When a stack of MoSe2, WSe2 and WSe2 (bottom to top) in AbA CaC BcB stacking (stacking sequence read from the bottom up, capital letters denote anions, lattice-matched by strain) is calculated with optB86b-vdW (remark: not checked against measurements; sensitive to the choice of valence shells), the interlayer binding energy (per interface) is 24.80 meV/Å².
We ran rev-vdW-DF2 on ZrSSe over ZrS2 (S, Zr and Se planes from the bottom up) under AbC AbC-to-AbC BcA sliding (stacking sequence read from the bottom up, capital letters denote anions, lattice-matched by strain) (remark: not checked against measurements; sensitive to the choice of valence shells) and found that its interlayer binding energy (in AbC AbC stacking) is 19.19 meV/Å², its sliding barrier (out of AbC AbC stacking) is 31.39 meV per unit cell, its sliding barrier per area (out of AbC AbC stacking) is 2.669 meV/Å², its sliding barrier (out of AbC BcA stacking) is 2.30 meV per unit cell and its peak interlayer shear stress (out of AbC AbC stacking) is 474 MPa.
We ran rev-vdW-DF2 on a heterostructure of monolayer HfSe2 on polar monolayer CuBiP2Se6 (√3×√3 supercell stacked on 1×1 with a 30° rotation, lattice mismatch taken up by the polar layer, whose dipole points towards the HfSe2 on its side with Cu) (remark: not checked against measurements; sensitive to the choice of valence shells) and found that its interlayer binding energy is 19.14 meV/Å² and its interlayer spacing between the facing atomic planes is 3.110 Å.
When monolayer H-WTe2 on a polar monolayer of α-In2Se3 (2×2 on √3×√3 cells, rotated by 30°, the polar layer strained to fit, the polar layer's dipole away from H-WTe2, which lies on its sixfold side) is calculated with optB86b-vdW (remark: not checked against measurements; rough, as the gap is nearly or fully closed; sensitive to the choice of valence shells), the interlayer binding energy is 19.73 meV/Å² and the interlayer spacing between the facing atomic planes is 3.490 Å.
When a 4-layer stack of WSi2N4 in AbBcBbA BcCaCcB AbBcBbA BcCaCcB stacking (stacking written from the bottom layer up, anion sites capitalized) is calculated with optB86b-vdW (remark: not checked against measurements; this method probably binds layers somewhat too strongly), the interlayer binding energy (per interface) is 27.57 meV/Å².
When a bilayer of H-MoSTe (Te-Mo-S from the bottom) on H-MoSTe (S-Mo-Te from the bottom) sliding from AbA BaB to AbA CbC stacking (stacking written from the bottom layer up, anion sites capitalized) is calculated with rev-vdW-DF2 (remark: not checked against measurements; sensitive to the choice of valence shells), the interlayer binding energy (in AbA BaB stacking) is 24.63 meV/Å², the sliding barrier (out of AbA BaB stacking) is 52.03 meV per unit cell, the sliding barrier per area (out of AbA BaB stacking) is 5.379 meV/Å², the sliding barrier (out of AbA CbC stacking) is 0.25 meV per unit cell and the peak interlayer shear stress (out of AbA BaB stacking) is 941 MPa.
We ran optB86b-vdW on a 5-layer WSe2 slab stacked AbA BcB CbC AcA CbC from bottom to top (stacking written from the bottom layer up, anion sites capitalized) (remark: not checked against measurements; sensitive to the choice of valence shells) and found that its interlayer binding energy (per interface) is 24.98 meV/Å².
We ran rev-vdW-DF2 on R-stacked bilayer MoS2 sliding from the AbA BcB to the AbA CaC configuration (biaxial strain of +2%, stacking sequence read from the bottom up, capital letters denote anions) (remark: not checked against measurements; this method probably binds layers somewhat too strongly) and found that its interlayer binding energy is 22.25 meV/Å², its sliding barrier is 17.55 meV per unit cell and its sliding barrier per area is 1.947 meV/Å².
We ran optB86b-vdW on 3-layer WS2 with AbA CaC AbA stacking (stacking written from the bottom layer up, anion sites capitalized) (remark: not checked against measurements; this method probably binds layers somewhat too strongly) and found that its interlayer binding energy (per interface) is 24.98 meV/Å².
We ran optB86b-vdW on a bilayer of ZrSSe (Se-Zr-S from the bottom) on ZrSSe (S-Zr-Se from the bottom) sliding from AbC AbC to AbC BcA stacking (stacking written from the bottom layer up, anion sites capitalized) (remark: not checked against measurements; sensitive to the choice of valence shells) and found that its interlayer binding energy (in AbC AbC stacking) is 23.22 meV/Å², its sliding barrier (out of AbC AbC stacking) is 37.33 meV per unit cell, its sliding barrier per area (out of AbC AbC stacking) is 3.135 meV/Å², its sliding barrier (out of AbC BcA stacking) is 2.92 meV per unit cell and its peak interlayer shear stress (out of AbC AbC stacking) is 575 MPa.
When a 5-layer MoSe2 stack with stacking sequence AbA CaC BcB CaC AbA from bottom to top (stacking written from the bottom layer up, anion sites capitalized) is calculated with optB86b-vdW (remark: not checked against measurements; sensitive to the choice of valence shells), the interlayer binding energy (per interface) is 24.97 meV/Å².
When a bilayer of boron phosphide on MoSSe (Se-Mo-S from the bottom) sliding from AbA Ba to AbA Cb stacking (stacking sequence read from the bottom up, capital letters denote anions, lattice-matched by strain) is calculated with r2SCAN+rVV10 (remark: not checked against measurements), the interlayer binding energy (in AbA Cb stacking) is 20.25 meV/Å², the sliding barrier (out of AbA Cb stacking) is 25.94 meV per unit cell, the sliding barrier per area (out of AbA Cb stacking) is 2.897 meV/Å², the sliding barrier (out of AbA Ba stacking) is 0.36 meV per unit cell and the peak interlayer shear stress (out of AbA Cb stacking) is 529 MPa.